Calculated properties

Compound  System  Method  Remark  Transition level above valence band of amorphous In3GaZn2O8 (+5/+4) [eV]  Transition level above valence band of amorphous In3GaZn2O8 (+4/+2) [eV]
N substituting for O near the a-HfO₂/a-In₃GaZn₂O₈ interface  in the amorphous In₃GaZn₂O₈, 6.4 Å away from interface 1  HISS  one site in one model; includes a wider rearrangement of the stack; its depth differs with its charge; the same calculation in HSE06 missed its lab check  1.30  1.74